Computed values

We ran DFT-r2SCAN on cubic ZnMg (P2₁3) and found that its net magnetization is 0.00 μB/atom.
We ran r²SCAN+rVV10 on MnGeS2 (P4/mmm) and found that its net magnetization is 0.00 μB/atom.
When L12 ScIr3 (Pm-3m) is calculated with DFT-r2SCAN, the net magnetization is 0.00 μB/atom.
We ran DFT-r2SCAN on cubic AlNbTi₂ (Fm-3m) and found that its net magnetization is 0.00 μB/atom.
When cubic FeSr₂H₆ (Fm-3m) is calculated with DFT-r2SCAN, the net magnetization is 0.00 μB/atom.
When hexagonal AgKCs₆O₂ (P-6m2) is calculated with DFT-r2SCAN, the net magnetization is 0.00 μB/atom.
When monoclinic LaKGeS₄ (P2₁) is calculated with DFT-r2SCAN, the net magnetization is 0.00 μB/atom.
When rhodplumsite (Pb₂Rh₃S₂) is calculated with DFT-r2SCAN, the net magnetization is 0.00 μB/atom.
When tetragonal InCdMg₂ (P4/mmm) is calculated with DFT-r2SCAN, the net magnetization is 0.00 μB/atom.
We ran DFT-PBEsol on monoclinic Nb₃KS₆ (P2₁/m) and found that its net magnetization is 0.00 μB/atom.
When hexagonal Ni₂CaSrP₂ (P-6m2) is calculated with DFT-r2SCAN, the net magnetization is 0.00 μB/atom.
When tetragonal Cu₂Ge₃As₄ (I-4m2) is calculated with DFT-r2SCAN, the net magnetization is 0.00 μB/atom.
When LiBeBr3 (C2/m) is calculated with r²SCAN+rVV10, the net magnetization is 0.00 μB/atom.
When tetragonal CdLa₂S₄ (I-42d) is calculated with r²SCAN+rVV10, the net magnetization is 0.00 μB/atom.
When MnPS3 (C2/m) is calculated with r²SCAN+rVV10, the net magnetization is 0.00 μB/atom.
When rhombohedral Li₃H₂ (R-3m) is calculated with vdW-DF3-opt2, the net magnetization is 0.00 μB/atom.
When rhombohedral KGe₂As₂ (R-3m) is calculated with r²SCAN+rVV10, the net magnetization is 0.00 μB/atom.
We ran r²SCAN+D4 on orthorhombic H₅IO₃ (Pna2₁) and found that its net magnetization is 0.00 μB/atom.
We ran r²SCAN+rVV10 on trigonal CeCs₂Br₆ (P-31m) and found that its net magnetization is 0.00 μB/atom.
We ran DFT-HSE06 on YHfTaO6 (Pc) and found that its net magnetization is 0.00 μB/atom.
We ran DFT-r2SCAN on tetragonal MgLaSiB₃ (P4/mmm) and found that its net magnetization is 0.00 μB/atom.
When CdZrN2 (P3m1) is calculated with r²SCAN+D4, the net magnetization is 0.00 μB/atom.
We ran DFT-r2SCAN on orthorhombic CsI₂Br (Pnma) and found that its net magnetization is 0.00 μB/atom.
We ran DFT-HSE06 on tetragonal AlAgO₂ (I-42d) and found that its net magnetization is 0.00 μB/atom.
When Na3Sm2(BO3)3 (Ama2) is calculated with DFT-r2SCAN (remark: 4f moments left out), the net magnetization is 0.00 μB/atom.
We ran DFT-HSE06 on monoclinic LiLaO₃H₂ (P2₁) and found that its net magnetization is 0.00 μB/atom.
When Cs4HgC16 (P-3m1) is calculated with DFT-PBEsol, the net magnetization is 0.00 μB/atom.
When rhombohedral HgLi₄Sb₂ (R-3m) is calculated with r²SCAN+rVV10, the net magnetization is 0.00 μB/atom.
We ran r²SCAN+rVV10 on monoclinic Bi₂CaBa (P2₁/m) and found that its net magnetization is 0.00 μB/atom.
We ran DFT-PBEsol on ReZn4 (I4/m) and found that its net magnetization is 0.00 μB/atom.
We ran DFT-r2SCAN on trigonal SnTlBa (P3m1) and found that its net magnetization is 0.00 μB/atom.
We ran DFT-r2SCAN on KNbO3 (C2/m) and found that its net magnetization is 0.00 μB/atom.